Computed values

Crystal; Symmetry; Functional; Result
Al2Re8RuSi3; P4/mmm; DFT-LDA; "TDDFT reflectance at 58.4 nm 39.2 %; TDDFT reflectance at 30.4 nm 0.22 %; TD-DFT optical penetration depth δ_p at λ = 58.4 nm 5.9 nm; TD-DFT optical penetration depth δ_p at λ = 30.4 nm 51.1 nm"
BaCl3Li; P4/mbm; DFT-LDA; "TDDFT reflectance at 58.4 nm 16.7 %; TDDFT reflectance at 30.4 nm 0.50 %; TD-DFT optical penetration depth δ_p at λ = 58.4 nm 7.1 nm; TD-DFT optical penetration depth δ_p at λ = 30.4 nm 117.4 nm; optical penetration depth at 30.4 nm divided by that at 58.4 nm 16.4"
wurtzite lithium chloride; -; DFT-LDA; "TDDFT reflectance at 58.4 nm 5.4 %; TDDFT reflectance at 30.4 nm 0.16 %; TD-DFT optical penetration depth δ_p at λ = 58.4 nm 15.2 nm; TD-DFT optical penetration depth δ_p at λ = 30.4 nm 592.3 nm"
B4MnOs; P-6m2; DFT-LDA; "TDDFT reflectance at 58.4 nm 40.6 %; TDDFT reflectance at 30.4 nm 1.44 %; TD-DFT optical penetration depth δ_p at λ = 58.4 nm 5.8 nm; TD-DFT optical penetration depth δ_p at λ = 30.4 nm 30.0 nm"